First-principles data

Within r2SCAN meta-GGA, a F_P center in InP (relaxed off-site F configuration, +2 charge state) (remark: rough, as a distortion around the defect is nearly unstable) is found to have a k_stretch(F–In) for the 2 nearest In neighbouring F or its starting site of 2.5 eV/Å², a radial force constant for the 3rd shortest F–In contact (counting In atoms neighbouring F or its unrelaxed site) of -0.6 eV/Å² and a F–In stretching force constant for the 4th nearest In among the neighbors of F and of its initial site of -0.5 eV/Å².
F on As's site in zinc-blende InAs (space group F-43m) (neutral, F relaxed off the site, like an interstitial beside a vacancy) was studied in HSE06 hybrid DFT (remark: rough, as a distortion around the defect is nearly unstable), where its k_stretch(F–In) for the 2 nearest In neighbouring F or its starting site equals 2.9 eV/Å² and its F–In stretching force constant for the 3rd to 4th nearest In among the neighbors of F and of its initial site equals -0.2 eV/Å².